{"formula": "2H beta-gallium selenide", "case": "carriers: electrons", "xc": "PBEsol, with HSE06's band energies", "μe (best axis, full e–ph matrix elements) [cm2/V·s]": 490, "electron mobility perpendicular to the c axis [cm2/V·s]": 490, "electron mobility along the c axis of a tetragonal, trigonal or hexagonal crystal [cm2/V·s]": 420, "μ(m*_DOS/m0)^(3/2) for electrons [cm2/V·s]": 62, "momentum relaxation time τm of electrons [fs]": 71, "magnitude of the Seebeck coefficient at an electron concentration of 10¹⁸ cm⁻³ in that model [uV/K]": 280}
{"formula": "CaMg2Sb2", "sg": "P-3m1", "case": "carriers: electrons", "xc": "PBEsol, with HSE06's band energies", "μe (best axis, full e–ph matrix elements) [cm2/V·s]": 200, "electron mobility perpendicular to the c axis in a tetragonal, trigonal or hexagonal crystal [cm2/V·s]": 200, "electron mobility along the c axis of a tetragonal, trigonal or hexagonal crystal [cm2/V·s]": 67, "μ(m*_DOS/m0)^(3/2) for electrons [cm2/V·s]": 150, "momentum relaxation time τm of electrons [fs]": 27, "magnitude of the Seebeck coefficient at an electron concentration of 10¹⁸ cm⁻³ in that model [uV/K]": 460}
{"formula": "Cs2HgO2", "sg": "I4/mmm", "case": "carriers: electrons", "xc": "PBEsol, with HSE06's band energies", "μe (best axis, full e–ph matrix elements) [cm2/V·s]": 10, "electron mobility perpendicular to the c axis in a tetragonal, trigonal or hexagonal crystal [cm2/V·s]": 5, "electron mobility along the c axis of a tetragonal, trigonal or hexagonal crystal [cm2/V·s]": 10, "μ(m*_DOS/m0)^(3/2) for electrons [cm2/V·s]": 32, "momentum relaxation time τm of electrons [fs]": 4, "magnitude of the Seebeck coefficient at an electron concentration of 10¹⁸ cm⁻³ in that model [uV/K]": 590}
{"formula": "rock-salt thallium chloride", "sg": "Fm-3m, #225", "case": "carriers: electrons", "xc": "PBEsol, with HSE06's band energies", "μe (best axis, full e–ph matrix elements) [cm2/V·s]": 41, "μ(m*_DOS/m0)^(3/2) for electrons [cm2/V·s]": 33, "momentum relaxation time τm of electrons [fs]": 8, "magnitude of the Seebeck coefficient at an electron concentration of 10¹⁸ cm⁻³ in that model [uV/K]": 450, "acoustic-phonon share of the resistivity for electrons [%]": 5, "DOS effective mass m*d of electrons with HSE06 band energies [m₀]": 0.87}
{"formula": "tetragonal As2 Hg5 I4", "sg": "I-4, #82", "case": "carriers: electrons", "xc": "PBEsol, with HSE06's band energies", "μe (best axis, full e–ph matrix elements) [cm2/V·s]": 280, "electron mobility perpendicular to the c axis in a tetragonal, trigonal or hexagonal crystal [cm2/V·s]": 280, "electron mobility along the c axis of a tetragonal, trigonal or hexagonal crystal [cm2/V·s]": 250, "μ(m*_DOS/m0)^(3/2) for electrons [cm2/V·s]": 15, "momentum relaxation time τm of electrons [fs]": 24, "magnitude of the Seebeck coefficient at an electron concentration of 10¹⁸ cm⁻³ in that model [uV/K]": 270}
{"formula": "TlSmSe2", "sg": "R-3m", "case": "carriers: both", "xc": "PBEsol, with HSE06's band energies", "μe (best axis, full e–ph matrix elements) [cm2/V·s]": 25, "electron mobility perpendicular to the c axis in a tetragonal, trigonal or hexagonal crystal [cm2/V·s]": 25, "electron mobility along the c axis of a tetragonal, trigonal or hexagonal crystal [cm2/V·s]": 15, "μ(m*_DOS/m0)^(3/2) for electrons [cm2/V·s]": 85, "momentum relaxation time τm of electrons [fs]": 11, "magnitude of the Seebeck coefficient at an electron concentration of 10¹⁸ cm⁻³ in that model [uV/K]": 590}
{"formula": "RbInO2", "sg": "P63/mmc", "case": "carriers: electrons", "xc": "PBEsol, with HSE06's band energies", "μe (best axis, full e–ph matrix elements) [cm2/V·s]": 180, "electron mobility perpendicular to the c axis in a tetragonal, trigonal or hexagonal crystal [cm2/V·s]": 180, "c-axis electron mobility [cm2/V·s]": 120, "μ(m*_DOS/m0)^(3/2) for electrons [cm2/V·s]": 27, "momentum relaxation time τm of electrons [fs]": 29, "magnitude of the Seebeck coefficient at an electron concentration of 10¹⁸ cm⁻³ in that model [uV/K]": 290}
{"formula": "K3Cu3P2", "sg": "R-3m", "case": "carriers: electrons", "xc": "PBEsol, with HSE06's band energies", "μe (best axis, full e–ph matrix elements) [cm2/V·s]": 97, "electron mobility perpendicular to the c axis in a tetragonal, trigonal or hexagonal crystal [cm2/V·s]": 97, "electron mobility along the c axis of a tetragonal, trigonal or hexagonal crystal [cm2/V·s]": 54, "μ(m*_DOS/m0)^(3/2) for electrons [cm2/V·s]": 90, "momentum relaxation time τm of electrons [fs]": 21, "magnitude of the Seebeck coefficient at an electron concentration of 10¹⁸ cm⁻³ in that model [uV/K]": 480}
{"formula": "2H-LiTaSe2", "case": "carriers: electrons", "xc": "PBEsol, with HSE06's band energies", "μe (best axis, full e–ph matrix elements) [cm2/V·s]": 200, "electron mobility perpendicular to the c axis in a tetragonal, trigonal or hexagonal crystal [cm2/V·s]": 160, "electron mobility along the c axis of a tetragonal, trigonal or hexagonal crystal [cm2/V·s]": 200, "n-type weighted mobility [cm2/V·s]": 320, "momentum relaxation time τm of electrons [fs]": 46, "magnitude of the Seebeck coefficient at an electron concentration of 10¹⁸ cm⁻³ in that model [uV/K]": 490}
{"formula": "orthorhombic K2 Pb1 Zn1", "sg": "Cmcm, #63", "case": "carriers: electrons", "xc": "PBEsol, with HSE06's band energies", "μe (best axis, full e–ph matrix elements) [cm2/V·s]": 140, "μ(m*_DOS/m0)^(3/2) for electrons [cm2/V·s]": 60, "momentum relaxation time τm of electrons [fs]": 31, "magnitude of the Seebeck coefficient at an electron concentration of 10¹⁸ cm⁻³ in that model [uV/K]": 440, "percentage of n-type resistivity due to acoustic-phonon scattering, rounded to the nearest 5% [%]": 0.0, "DOS effective mass m*d of electrons with HSE06 band energies [m₀]": 0.74}
{"formula": "NaNbS2", "sg": "P63/mmc", "case": "carriers: electrons", "xc": "PBEsol, with HSE06's band energies", "μe (best axis, full e–ph matrix elements) [cm2/V·s]": 160, "electron mobility perpendicular to the c axis in a tetragonal, trigonal or hexagonal crystal [cm2/V·s]": 120, "electron mobility along the c axis of a tetragonal, trigonal or hexagonal crystal [cm2/V·s]": 160, "n-type weighted mobility [cm2/V·s]": 370, "momentum relaxation time τm of electrons [fs]": 45, "magnitude of the Seebeck coefficient at an electron concentration of 10¹⁸ cm⁻³ in that model [uV/K]": 530}
{"formula": "tetragonal K1 Li1 Te1", "sg": "P4/nmm, #129", "case": "carriers: electrons", "xc": "PBEsol, with HSE06's band energies", "μe (best axis, full e–ph matrix elements) [cm2/V·s]": 110, "electron mobility perpendicular to the c axis in a tetragonal, trigonal or hexagonal crystal [cm2/V·s]": 110, "electron mobility along the c axis of a tetragonal, trigonal or hexagonal crystal [cm2/V·s]": 100, "μ(m*_DOS/m0)^(3/2) for electrons [cm2/V·s]": 14, "momentum relaxation time τm of electrons [fs]": 16, "percentage of n-type resistivity due to acoustic-phonon scattering, rounded to the nearest 5% [%]": 5}